Calculated properties

r2SCAN+rVV10 predicts that Mo on Se's site in free-standing monolayer MoSSe (Janus 2H) has a thermodynamically stable charge state with the Fermi level at mid-gap of 0.00 e. HSE06 hybrid DFT predicts that a Ge DB (Ge_2Si back-bonded) near SiO2/relaxed Si0.25Ge0.75(001) (at a depth of 0.5 Å in the Si0.25Ge0.75 from interface 2) (remark: one site in one model; one charge is only metastable; this method failed its lab check on Si and SiC) has a defect transition level (+1/0) above EV of Si0.25Ge0.75 of -0.54 eV, an EC − Et (+1/0, Si0.25Ge0.75) of 1.37 eV, a thermodynamic transition level ε(+1/0) relative to the valence band maximum of amorphous SiO2 of 3.84 eV and a depth of the (+1/0) defect level below the conduction band edge of amorphous SiO2 of 3.63 eV. HSE06 (relaxed in HSE06) gives F on O's site in amorphous In-Ga-Zn oxide (In:Ga:Zn = 3:2:1) (at an O site originally bonded to Ga at 1.86 Å, Ga at 1.95 Å, In at 2.15 Å, Fermi level at the conduction band minimum, against ½F2 and ½O2) (remark: a learned potential made the glass; not checked against measurements; one site in one model) an E_form, charge state -1 of 0.81 eV. RPBE-D3//r2SCAN+rVV10 predicts that O3 on trimethylsilylated α-cristobalite SiO2(101) (2.4 OSiMe3 and 2.4 OH per nm²) (coverage 0.61 × 10¹⁴ cm⁻², molecular state) (remark: not checked against measurements; one of several forms of this termination; at best metastable, as a reacted form is lower in r2SCAN+rVV10) has an E_ads (negative for stable adsorption) of -0.23 eV. CCSD(T)//ωB97X-D3(BJ) gives gaseous RuCl3(NH2) (name: amidotrichlororuthenium) (remark: not checked against measurements) an IE_v of 8.96 eV, an AIE of 8.90 eV and an EA_vert of 2.14 eV. rev-vdW-DF2//PBE0-D3(BJ) predicts that the gas-phase reaction CH3CH2CH2N(CH3)CH3 → HN(CH3)2 + CH3CHCH2 (remark: not checked against measurements) has a ΔrH(298 K) of 75.1 kJ/mol. PBE0-D3(BJ)//ωB97X-D3(BJ) predicts that dissociative electron ionisation of an isolated FeBr2 molecule into FeBr⁺, atomic bromine and 2 outgoing electrons (remark: not checked against measurements) has a thermochemical threshold at 0 K of 11.88 eV. r2SCAN+rVV10 predicts that the reaction ZnH* + F* + SiH4(g) → ZnH2* + SiH3F(g) at a top Zn atom (originally bonded to 4 F and 1 O) on fluorinated ZnO(10-10) in the wurtzite structure, 11.9×10¹⁴ F/cm² (1.34 nm² supercell) (remark: not checked against measurements; a state may be metastable; the surface is metastable, as it has a lower form) has a reaction energy of the ligand's uptake of -0.46 eV. r2SCAN+rVV10 predicts that the etch step H2O2(g) → H2O (near the surface, with no covalent bond to it) + O (on a further Si and its neighbour Si), with the surface's Si-Si parted (the first reaction of H2O2 near the Si-Si dimer bond of (*Si)2(*SiH)SiH; biaxially strained by +2%) on H-terminated Si(100)-(2×1) (one H per dimer atom) (cell area 1.23 nm²) (remark: not checked against measurements) has an initial-state adsorption energy Ead (negative for binding) of -0.31 eV and an E(product) − E(separated reactants) of -5.04 eV. harmonic transition-state theory on rev-vdW-DF2 predicts that the reaction (Cp)* → CHCHCHCHCH* on Si-terminated CoSi2(111) (remark: this method missed its lab check on barriers) has a base-10 logarithm of the forward reaction rate constant in s⁻¹ at 200 °C of 3.6, a base-10 logarithm of the forward reaction rate constant in s⁻¹ at 300 °C of 5.2, a base-10 logarithm of the forward reaction rate constant in s⁻¹ at 400 °C of 6.3 and a log10 kb(300 °C) in s⁻¹, backward reaction of 4.7. r2SCAN+rVV10 on rev-vdW-DF2 geometries predicts that an ordered monolayer of the alkyne C6H10 (R-C≡CH → RCC* + ½ H2, R = butyl) on clean TiN(100) (3.2 × 10¹⁴ molecules/cm², 2 per cell) (remark: not checked against measurements) has a ΔE_rxn per molecule (vs uncoated surface + gas, negative if favourable) of -0.88 eV and a work function of the bare surface of 2.79 eV. r2SCAN+rVV10 predicts that perovskite LaAlO3 ((001) film at +1% biaxial strain, space group Imma) (remark: not checked against measurements) has an O weight at the valence band maximum (VBM) of 0.96, a normalized projection of the CBM onto La atoms of 0.88 and a normalized projection of the CBM onto O atoms of 0.12. r2SCAN molecular dynamics gives the recoil ejection of O from the surface of bare monoclinic HfO2(-111) (kick along the outward normal to the O atom, which has 2 O-Hf bonds to the surface and is outermost, 1.31 nm² cell at 0 K) (remark: not checked against measurements) a recoil ejection threshold of 10.7 eV and an Eth(recoil)/E_removal(frozen atoms) of 1.09. RPBE ΔSCF on r2SCAN+rVV10 geometries predicts that a C atom (in C3H9Si; bonded to 3 H and Si; C-Si 1.92 Å) of reacted SiMe3(NHSiMe3) (split into C3H10NSi (on Ta) and C3H9Si (on Ta)) on clean cubic TaN(100) in a distorted geometry (surface coverage 0.65 nm⁻²) (remark: its lab check passed, but had no case like this; the thin slab distorts; the surface is metastable, as it has a lower form; the slab is probably too thin, so it may be 0.4 eV off; other products may be lower) has a C 1s core-level binding energy relative to EF (calibrated against one experimental peak) of 284.48 eV. r2SCAN meta-GGA gives H at a vacancy trap on the Al sublattice of platinum dialuminide (PtAl2) in Fm-3m (H coordination: 1 Pt + 1 Al) a Bader charge on H of -0.27 e and a hydrogen atomic volume V from Bader partitioning of 6.3 Å3. PBEsol + Landauer transport predicts that the Σ3 (110) twist grain boundary in bcc Mo (remark: the same calculation in r2SCAN missed its lab check) has a RA product of 0.738 fΩ m², an average reflection probability R of 46.9 % and a Landauer conductance divided by cross-sectional area of 0.6357 ×10¹⁵ S/m². TASK gives D023 Al3Zr in I4/mmm (D023 structure) (remark: not checked against measurements) a combined area of the spin-up and spin-down Fermi surfaces of 15.6 Å⁻², a Fermi velocity averaged over the Fermi surface of 8.23 ×10⁵ m/s and a N(EF) of 0.220 states/(eV atom). r2SCAN meta-GGA predicts that an O atom (bonded to 2 Ga and 1 Zn; to 1 Ga and 2 Zn without the defect; 2.02 Å from the defect) at an O vacancy holding one H (charge +1; as H on metal; the missing O was bonded to 2 Ga and 1 Zn; nearest metals Zn at 1.9 Å, Ga at 2.1 Å, Ga at 2.2 Å, Ga at 3.2 Å and Zn at 3.2 Å) in amorphous Ga-Zn oxide (Ga:Zn = 1:1) (remark: not checked against measurements; a learned potential made the glass; without the cell's charged background, about 0.2 eV higher per unit of positive charge; with the core hole its sign may differ) has an O 1s binding energy shift without final-state effects, relative to the O average in the defect-free film of -0.06 eV and an O 1s binding energy shift without final-state effects, relative to the same atom in the absence of the defect of 0.72 eV. CCSD(T)//PBE0-D3(BJ) predicts that the gas-phase reaction SeH(SMe) → SeH + SMe (remark: not checked against measurements) has a bond dissociation enthalpy, ΔH_298 of 226.5 kJ/mol. rev-vdW-DF2 predicts that AlHBr adsorbed on Al-terminated Al3Ti(110) has a shortest adsorbate-to-substrate Al–Ti bond distance of 2.61 Å, a shortest bond between an Al atom of the adsorbate and an Al atom of the surface of 2.64 Å, a shortest adsorbate-to-substrate H–Al bond distance of 1.76 Å, a d_Al–Br of the adsorbed species of 2.30 Å and a d_Al–H of the adsorbed species of 1.80 Å. ωB97M-V//ωB97X-D3(BJ) gives gaseous ZrCpMe⁻ (quartet, anion of: (cyclopentadienyl)(methyl)zirconium) (remark: a ground state's spin is unsure) a doublet-state electronic energy with respect to the quartet state of -0.14 eV. r2SCAN+rVV10 gives one Pt atom on a free-standing octahedral (1T) HfSe2 monolayer missing one Se atom from the upper face and a nearest Se atom from the lower face (at the saddle point for penetration through the sheet) an absolute out-of-plane displacement from the sheet mid-plane of 0.19 Å, a Bader charge on the Pt atom of -1.12 e, a r_min(Pt–Hf) of 2.52 Å and an E_def(sheet) of 0.48 eV. r2SCAN with semicore states gives a Zn atom (bonded to 4 O at 1.93 to 2.01 Å) in amorphous InGaZnO4 (pristine, quenched model 5) (remark: such values missed their lab check; a learned potential made the glass) a ⁶⁷Zn NMR quadrupolar coupling parameter C_Q of -8.9 MHz. HSE06 on r2SCAN geometries predicts that an O atom (bonded to 2 In and 1 Ga; 3.18 Å from the defect) at an O vacancy (charge 0; the missing O was bonded to 3 In and 1 Ga; nearest metals Ga at 1.5 Å, In at 1.8 Å, In at 2.4 Å, In at 3.3 Å and Ga at 3.3 Å) in a-InGaO (In:Ga = 3:1) (remark: such values missed their lab check; a learned potential made the glass) has a NQCC C_Q for ¹⁷O of 3.03 MHz. LAK on r2SCAN geometries predicts that a Zn atom (neighbours O at 1.92, 1.98 and 1.99 Å; nearest metal Zn at 2.70 Å; 1.83 Å from the defect) at an O vacancy (charge +1; the missing O was bonded to 1 Ga and 2 Zn; nearest metals Ga at 1.8 Å, Zn at 1.8 Å, Zn at 1.8 Å, Zn at 3.1 Å and Zn at 3.4 Å) in a-GaZnO (Ga:Zn = 1:5) (remark: a learned potential made the glass; this form is never the stable one in HSE06) has a s contribution to the local spin moment in the PAW sphere of 0.009 electrons, a p-orbital spin population in the atom's PAW sphere of 0.009 electrons and a d-orbital spin population in the atom's PAW sphere of 0.018 electrons. r2SCAN+rVV10 predicts that one Ar atom on free-standing graphene with a six-atom hole (one ring) whose 6 rim atoms are replaced by N (at the transition state for passing through) has a sheet distortion energy ΔE_dist of 0.02 eV and a total m_spin of 0.00 Bohr magnetons. RPBE gives S substituting for Co at the coincidence interface of Si-terminated CoSi2(111) with bcc Ta(110) (A = 1.22 nm² per solute, coincidence lattice of 5:8 surface meshes, azimuthal rotation 24.7°, Ta strained by 0.5% and -1.5%) (remark: not checked against measurements; an idealized interface, with no sites tried inside the Ta; the solute relaxes over 1 Å off that site) a min E_seg vs. substitutional solute in bulk CoSi2 (E_seg < 0: segregation favored) of -0.44 eV. scalar-relativistic LDA predicts that an isolated pair of neutral Fe and Ni atoms (lowest electronic state found, relative to the separate atoms) (remark: not checked against measurements) has a pair potential V(r) at r = 0.25 Å of 7798.6 eV, a pair potential V(r) at r = 0.3 Å of 5032.0 eV, a pair potential V(r) at r = 0.35 Å of 3426.7 eV, a pair potential V(r) at r = 0.4 Å of 2413.1 eV, a pair potential V(r) at r = 0.45 Å of 1653.7 eV and a pair potential V(r) at r = 0.5 Å of 1150.0 eV. rev-vdW-DF2 predicts that solid Ti(C8H9)(C7H7) (C8H9 has SMILES C=CCc1ccc[cH-]1, C7H7 has SMILES C1=CC=C[CH-]C=C1) (ordered model of a disordered molecular solid, space group P21/c, 4 formula units in the primitive cell, assumed isostructural with the zirconium analog) (remark: this method missed its lab check on differences between like compounds; this functional's sublimation energies depend on the pseudopotentials) has an E_sub (no ZPE or thermal corrections) of 112.0 kJ/mol, a ΔH_subl at 298 K (est., static energy less 2RT) of 107.0 kJ/mol, a negative of the intermolecular lattice energy of 116.5 kJ/mol and an energy change upon gas-phase geometry optimization of a molecule extracted from the crystal of -4.6 kJ/mol. r2SCAN+rVV10 predicts that monoclinic P21/c ZrO2 with 6.25% cation-site Ga doping and 1.56% of O sites vacant for charge compensation (lattice-matched to the polar phase's (111) plane under +1% biaxial strain, own minimum-energy orientation, cation disorder from a single Zr30Ga2O63 SQS) has a volume per cation site of 33.31 Å3 and a mean in-plane stress (tensile positive) of -4.5 GPa. r2SCAN+rVV10 gives the reaction Ge (adatom) + In (top layer) → Ge (top layer) + In (adatom) (incorporation of an adatom) on InN(11-20) clean surface (1.40 nm² supercell) (remark: not checked against measurements) a ΔE_inc (negative if favourable) of -1.57 eV. r2SCAN meta-GGA predicts that a molybdenum dopant on a ruthenium site (Mo_{Ru}) in ruthenium monoaluminide (RuAl) in Pm-3m (remark: not checked against measurements) has a defect formation energy of dissolved Mo, chemical potentials fixed by bulk Mo and bulk Ru of 1.20 eV.